Computed values

Crystal & Method & Remark & Result \\
\hline
amorphous Ge$_{50}$Te$_{33}$Se$_{17}$ & r²SCAN+rVV10 & a learned potential made the glass & harmonic specific heat at 100 K 0.205 J/g·K; harmonic specific heat at 150 K 0.236 J/g·K; harmonic specific heat at 200 K 0.250 J/g·K; harmonic specific heat at 250 K 0.258 J/g·K; harmonic specific heat at room temperature 0.262 J/g·K; harmonic specific heat at 400 K 0.266 J/g·K \\
amorphous La$_{2}$O$_{3}$-HfO$_{2}$ (43.9 mol% La$_{2}$O$_{3}$, balance HfO$_{2}$) & r²SCAN+rVV10 & a learned potential made the glass & harmonic specific heat at 500 K 0.342 J/g·K; harmonic specific heat at 600 K 0.350 J/g·K \\
amorphous Si$_{0.65}$Ca$_{0.24}$Al$_{0.11}$O$_{0.91}$N$_{0.53}$ & r²SCAN+rVV10 & a learned potential made the glass & harmonic specific heat at 500 K 0.931 J/g·K; harmonic specific heat at 600 K 0.986 J/g·K \\
amorphous Al$_{2}$O$_{3}$-ZrO$_{2}$-TiO$_{2}$ (32 mol% ZrO$_{2}$ and 8 mol% TiO$_{2}$, balance Al$_{2}$O$_{3}$) & r²SCAN+rVV10 & a learned potential made the glass & harmonic specific heat at 100 K 0.201 J/g·K; harmonic specific heat at 150 K 0.348 J/g·K; harmonic specific heat at 200 K 0.475 J/g·K; harmonic specific heat at 250 K 0.577 J/g·K; harmonic specific heat at room temperature 0.657 J/g·K; harmonic specific heat at 400 K 0.765 J/g·K \\
amorphous Co25Cu18.8Nb18.8Ti18.8Zr18.8 & r2SCAN & a learned potential made the glass & harmonic specific heat at 100 K 0.230 J/g·K; harmonic specific heat at 150 K 0.288 J/g·K; harmonic specific heat at 200 K 0.314 J/g·K; harmonic specific heat at 250 K 0.328 J/g·K; harmonic specific heat at room temperature 0.336 J/g·K; harmonic specific heat at 400 K 0.344 J/g·K \\
amorphous Al$_{0.5}$Si$_{0.5}$O$_{1.6}$N$_{0.1}$ & r²SCAN+rVV10 & a learned potential made the glass & harmonic specific heat at 500 K 0.991 J/g·K; harmonic specific heat at 600 K 1.05 J/g·K \\
amorphous Hf$_{0.65}$Ti$_{0.35}$O$_{2}$ & r²SCAN+rVV10 & a learned potential made the glass & harmonic specific heat at 100 K 0.133 J/g·K; harmonic specific heat at 150 K 0.205 J/g·K; harmonic specific heat at 200 K 0.263 J/g·K; harmonic specific heat at 250 K 0.306 J/g·K; harmonic specific heat at room temperature 0.338 J/g·K; harmonic specific heat at 400 K 0.379 J/g·K \\
amorphous CaO/P$_{2}$O$_{5}$-doped SiO$_{2}$ (12.1 mol% CaO and 9.9 mol% P$_{2}$O$_{5}$) & r²SCAN+rVV10 & a learned potential made the glass & harmonic specific heat at 100 K 0.276 J/g·K; harmonic specific heat at 150 K 0.422 J/g·K; harmonic specific heat at 200 K 0.544 J/g·K; harmonic specific heat at 250 K 0.645 J/g·K; harmonic specific heat at room temperature 0.730 J/g·K; harmonic specific heat at 400 K 0.860 J/g·K \\
amorphous Ga23Te77 & r²SCAN+rVV10 & a learned potential made the glass & harmonic specific heat at 100 K 0.175 J/g·K; harmonic specific heat at 150 K 0.196 J/g·K; harmonic specific heat at 200 K 0.205 J/g·K; harmonic specific heat at 250 K 0.209 J/g·K; harmonic specific heat at room temperature 0.212 J/g·K; harmonic specific heat at 400 K 0.215 J/g·K \\
amorphous SiO$_{2}$-Al$_{2}$O$_{3}$-P$_{2}$O$_{5}$ (25.2 mol% Al$_{2}$O$_{3}$ and 7.3 mol% P$_{2}$O$_{5}$, balance SiO$_{2}$) & r²SCAN+rVV10 & a learned potential made the glass & harmonic specific heat at 100 K 0.257 J/g·K; harmonic specific heat at 150 K 0.414 J/g·K; harmonic specific heat at 200 K 0.547 J/g·K; harmonic specific heat at 250 K 0.659 J/g·K; harmonic specific heat at room temperature 0.751 J/g·K; harmonic specific heat at 400 K 0.889 J/g·K \\
amorphous Ge$_{35}$Te$_{29}$Sb$_{24}$S$_{12}$ & r²SCAN+rVV10 & a learned potential made the glass & harmonic specific heat at 500 K 0.257 J/g·K; harmonic specific heat at 600 K 0.258 J/g·K \\
amorphous Si63Y25Al12 oxide & r²SCAN+rVV10 & a learned potential made the glass & harmonic specific heat at 100 K 0.238 J/g·K; harmonic specific heat at 150 K 0.366 J/g·K; harmonic specific heat at 200 K 0.470 J/g·K; harmonic specific heat at 250 K 0.554 J/g·K; harmonic specific heat at room temperature 0.623 J/g·K; harmonic specific heat at 400 K 0.725 J/g·K \\